CoSi2 (Fm-3m), randomly distributed C interstitials, 2.9 per 100 lattice sites, initial site selected by a machine-learning potential / LDA on PBEsol geometries (remark: the interstitials may not be on their most stable site; not fully relaxed) / change in energy per interstitial (if begun instead near sites of Co, with those atoms pushed between the sites) -0.23 eV / change in energy per interstitial (if begun instead on the site that a DFT search chose) -0.09 eV
NiAl (Pm-3m), randomly placed interstitial C atoms, 2.8 per 100 lattice sites, begun on the site that a DFT search chose / GGA-PBEsol (remark: the interstitials may not be on their most stable site; many interstitials left their starting site) / change in energy per interstitial (if begun instead on the site that a learned potential chose) 0.00 eV